LiNb8O14 [Pmc21] was studied in DFT-r2SCAN (remark: with most of the surface rearranged), where its Wulff shape elongation equals 1.13, its Wulff shape flatness equals 1.07, its Wulff area fraction of the main facet family equals 38 %, its area-weighted mean surface energy from the Wulff construction equals 1.089 J/m^2, its ΔEf (5 nm particle) equals -2.521 eV atom⁻¹ and its equilibrium morphology sphericity equals 0.91.

BiOY3 [Pm-3m] was studied in r2SCAN+rVV10, where its Wulff shape elongation equals 1, its Wulff shape flatness equals 1, its Wulff area fraction of the main facet family equals 55 %, its area-weighted mean surface energy from the Wulff construction equals 0.77 J/m^2, its ΔEf (5 nm particle) equals -1.362 eV atom⁻¹ and its equilibrium morphology sphericity equals 0.98.

V2RuPt [Cmmm] was studied in DFT-r2SCAN, where its Wulff shape elongation equals 1, its Wulff shape flatness equals 1.02, its area-weighted mean surface energy from the Wulff construction equals 2.608 J/m^2, its ΔEf (5 nm particle) equals -0.178 eV atom⁻¹ and its equilibrium morphology sphericity equals 0.95.

Within DFT-r2SCAN, InN2Ti3 [P63/mmc] is found to have a Wulff shape elongation of 1.21, a Wulff shape flatness of 1, a Wulff area fraction of the main facet family of 40 %, an area-weighted mean surface energy from the Wulff construction of 1.72 J/m^2, a ΔEf (5 nm particle) of -1.276 eV atom⁻¹ and an equilibrium morphology sphericity of 0.93.

Within r2SCAN+rVV10, Bi2O9Si3 [P63/m] (remark: with most of the surface rearranged) is found to have a Wulff shape elongation of 1, a Wulff shape flatness of 1.44, a Wulff area fraction of the main facet family of 75 %, an area-weighted mean surface energy from the Wulff construction of 0.84 J/m^2, a ΔEf (5 nm particle) of -2.397 eV atom⁻¹ and an equilibrium morphology sphericity of 0.90.

Within DFT-r2SCAN, N3Sc2Ti [P-3m1] is found to have a Wulff shape elongation of 1.01, a Wulff shape flatness of 1, a Wulff area fraction of the main facet family of 100 %, an area-weighted mean surface energy from the Wulff construction of 1.39 J/m^2, a ΔEf (5 nm particle) of -1.966 eV atom⁻¹ and an equilibrium morphology sphericity of 0.81.

Within DFT-r2SCAN, CrMg2S8Sc3 [R-3m] (remark: with most of the surface rearranged) is found to have a Wulff shape elongation of 1.01, a Wulff shape flatness of 1, an area-weighted mean surface energy from the Wulff construction of 0.67 J/m^2 and a ΔEf (5 nm particle) of -1.715 eV atom⁻¹.

stannite Cu2GeHgTe4 [I-42m] was studied in r2SCAN+rVV10, where its Wulff shape elongation equals 1, its Wulff shape flatness equals 1.09, its Wulff area fraction of the main facet family equals 24 %, its area-weighted mean surface energy from the Wulff construction equals 0.483 J/m^2, its ΔEf (5 nm particle) equals -0.019 eV atom⁻¹ and its equilibrium morphology sphericity equals 0.97.

Within DFT-r2SCAN, Ba2NiO4 [I4/mmm] is found to have a Wulff shape elongation of 1, a Wulff shape flatness of 1.88, a Wulff area fraction of the main facet family of 50 %, an area-weighted mean surface energy from the Wulff construction of 0.52 J/m^2 and a ΔEf (5 nm particle) of -2.016 eV atom⁻¹.

L12 Al3Ti [Pm-3m] was studied in DFT-r2SCAN, where its Wulff shape elongation equals 1, its Wulff shape flatness equals 1, its Wulff area fraction of the main facet family equals 96 %, its area-weighted mean surface energy from the Wulff construction equals 1.093 J/m^2, its ΔEf (5 nm particle) equals -0.261 eV atom⁻¹ and its equilibrium morphology sphericity equals 0.86.

Within DFT-r2SCAN, Ag3F8 [P21/c] is found to have a Wulff shape elongation of 1.04, a Wulff shape flatness of 1.96, a Wulff area fraction of the main facet family of 46 %, an area-weighted mean surface energy from the Wulff construction of 0.29 J/m^2 and a ΔEf (5 nm particle) of -1.189 eV atom⁻¹.

Within r2SCAN+rVV10, LaAlGe [I41md] is found to have a Wulff shape elongation of 1.04, a Wulff shape flatness of 1, an area-weighted mean surface energy from the Wulff construction of 1.16 J/m^2, a ΔEf (5 nm particle) of -0.600 eV atom⁻¹ and an equilibrium morphology sphericity of 0.95.

Within r2SCAN+rVV10, Al2La4O [I4/mmm] is found to have a Wulff shape elongation of 1, a Wulff shape flatness of 1.23, a Wulff area fraction of the main facet family of 24 %, an area-weighted mean surface energy from the Wulff construction of 0.908 J/m^2, a ΔEf (5 nm particle) of -0.847 eV atom⁻¹ and an equilibrium morphology sphericity of 0.95.

Within DFT-r2SCAN, Sc3Zr2Sb3 [P63/mcm] is found to have a Wulff shape elongation of 1, a Wulff shape flatness of 1, a Wulff area fraction of the main facet family of 48 %, an area-weighted mean surface energy from the Wulff construction of 1.207 J/m^2, a ΔEf (5 nm particle) of -0.703 eV atom⁻¹ and an equilibrium morphology sphericity of 0.94.

N2ScZr [P4/mmm] was studied in DFT-r2SCAN, where its Wulff shape elongation equals 1.04, its Wulff shape flatness equals 1, its area-weighted mean surface energy from the Wulff construction equals 1.516 J/m^2, its ΔEf (5 nm particle) equals -1.941 eV atom⁻¹ and its equilibrium morphology sphericity equals 0.81.

Within DFT-r2SCAN, FNiO3Sr2 [I4mm] is found to have a Wulff shape elongation of 1, a Wulff shape flatness of 1.53, a Wulff area fraction of the main facet family of 38 %, an area-weighted mean surface energy from the Wulff construction of 0.803 J/m^2, a ΔEf (5 nm particle) of -2.527 eV atom⁻¹ and an equilibrium morphology sphericity of 0.90.

Within r2SCAN+rVV10, MgPdZn2 [I4/mmm] is found to have a Wulff shape elongation of 1, a Wulff shape flatness of 1.002, a Wulff area fraction of the main facet family of 46 %, an area-weighted mean surface energy from the Wulff construction of 1.40 J/m^2, a ΔEf (5 nm particle) of -0.268 eV atom⁻¹ and an equilibrium morphology sphericity of 0.95.

Co6Fe [C2/m] was studied in DFT-r2SCAN, where its Wulff shape elongation equals 1.01, its Wulff shape flatness equals 1, its area-weighted mean surface energy from the Wulff construction equals 2.56 J/m^2, its ΔEf (5 nm particle) equals 0.168 eV atom⁻¹ and its equilibrium morphology sphericity equals 0.95.

Within DFT-r2SCAN, CuHf5Pb3 [P63/mcm] is found to have a Wulff shape elongation of 1.13, a Wulff shape flatness of 1, a Wulff area fraction of the main facet family of 52 %, an area-weighted mean surface energy from the Wulff construction of 1.35 J/m^2, a ΔEf (5 nm particle) of 0.054 eV atom⁻¹ and an equilibrium morphology sphericity of 0.93.

Within DFT-r2SCAN, ZrTiCu [I4mm] is found to have a Wulff shape elongation of 1, a Wulff shape flatness of 1.109, a Wulff area fraction of the main facet family of 39 %, an area-weighted mean surface energy from the Wulff construction of 1.96 J/m^2, a ΔEf (5 nm particle) of 0.158 eV atom⁻¹ and an equilibrium morphology sphericity of 0.96.

Ba3ClInSe4 [I4/mcm] was studied in r2SCAN+rVV10, where its Wulff shape elongation equals 1.14, its Wulff shape flatness equals 1, its Wulff area fraction of the main facet family equals 42 %, its area-weighted mean surface energy from the Wulff construction equals 0.57 J/m^2, its ΔEf (5 nm particle) equals -1.926 eV atom⁻¹ and its equilibrium morphology sphericity equals 0.95.

Within DFT-r2SCAN, Ta5Ga3B [P63/mcm] is found to have a Wulff shape elongation of 1.12, a Wulff shape flatness of 1, a Wulff area fraction of the main facet family of 43 %, an area-weighted mean surface energy from the Wulff construction of 2.521 J/m^2, a ΔEf (5 nm particle) of -0.197 eV atom⁻¹ and an equilibrium morphology sphericity of 0.96.

La3SnTe2 [C2/c] was studied in r2SCAN+rVV10, where its Wulff shape elongation equals 1, its Wulff shape flatness equals 1.002, its area-weighted mean surface energy from the Wulff construction equals 0.66 J/m^2 and its ΔEf (5 nm particle) equals -1.395 eV atom⁻¹.

Within r2SCAN+rVV10, La4SnTe3 [I4/mmm] is found to have a Wulff shape elongation of 1.02, a Wulff shape flatness of 1, an area-weighted mean surface energy from the Wulff construction of 0.65 J/m^2, a ΔEf (5 nm particle) of -1.469 eV atom⁻¹ and an equilibrium morphology sphericity of 0.82.

C2Zr3 [R-3m] was studied in DFT-r2SCAN, where its Wulff shape elongation equals 1, its Wulff shape flatness equals 1.47, its area-weighted mean surface energy from the Wulff construction equals 1.707 J/m^2 and its ΔEf (5 nm particle) equals -0.616 eV atom⁻¹.

TaGe2 [P6222] was studied in DFT-r2SCAN, where its Wulff shape elongation equals 1.12, its Wulff shape flatness equals 1, its Wulff area fraction of the main facet family equals 48.7 %, its area-weighted mean surface energy from the Wulff construction equals 1.49 J/m^2, its ΔEf (5 nm particle) equals -0.011 eV atom⁻¹ and its equilibrium morphology sphericity equals 0.96.

Cu2Te3Ti [C2/m] was studied in DFT-r2SCAN, where its Wulff shape elongation equals 1.18, its Wulff shape flatness equals 2.66, its Wulff area fraction of the main facet family equals 56 %, its area-weighted mean surface energy from the Wulff construction equals 0.236 J/m^2, its ΔEf (5 nm particle) equals -0.432 eV atom⁻¹ and its equilibrium morphology sphericity equals 0.71.

Within DFT-r2SCAN, κ-Mo4O3Zr9 is found to have a Wulff shape elongation of 1.21, a Wulff shape flatness of 1, a Wulff area fraction of the main facet family of 47 %, an area-weighted mean surface energy from the Wulff construction of 1.93 J/m^2, a ΔEf (5 nm particle) of -0.910 eV atom⁻¹ and an equilibrium morphology sphericity of 0.93.

Within DFT-r2SCAN, Co4FeNi4 [I4/mmm] is found to have a Wulff shape elongation of 1.028, a Wulff shape flatness of 1, a Wulff area fraction of the main facet family of 54 %, an area-weighted mean surface energy from the Wulff construction of 2.38 J/m^2, a ΔEf (5 nm particle) of 0.184 eV atom⁻¹ and an equilibrium morphology sphericity of 0.95.

SmTaB4 [P6/mmm] was studied in r2SCAN+rVV10, where its Wulff shape elongation equals 1, its Wulff shape flatness equals 1.08, its Wulff area fraction of the main facet family equals 35 %, its area-weighted mean surface energy from the Wulff construction equals 2.77 J/m^2, its ΔEf (5 nm particle) equals -0.529 eV atom⁻¹ and its equilibrium morphology sphericity equals 0.97.

Within r2SCAN+rVV10, AgGa2Li [P4/mmm] is found to have a Wulff shape elongation of 1.05, a Wulff shape flatness of 1, a Wulff area fraction of the main facet family of 58 %, an area-weighted mean surface energy from the Wulff construction of 0.858 J/m^2, a ΔEf (5 nm particle) of -0.050 eV atom⁻¹ and an equilibrium morphology sphericity of 0.94.

Within DFT-r2SCAN, IrLaO3 [Pnma] is found to have a Wulff shape elongation of 1.09, a Wulff shape flatness of 1.052 and an area-weighted mean surface energy from the Wulff construction of 1.52 J/m^2.